According to GGA-PBEsol, Pb2SSe4TeZn4 [#8] has a formation enthalpy of -0.5 eV atom⁻¹.
According to PET-OMAD-S (machine-learned potential), C2NbSiTi2 [#186] has a G_VRH of 120.8 GPa, a VRH Young's modulus of 299.6 GPa, an elastic stiffness constant C11 of 319.8 GPa, an elastic stiffness constant C12 of 106.7 GPa, an elastic stiffness constant C13 of 137.5 GPa and an elastic stiffness constant C33 of 324.6 GPa.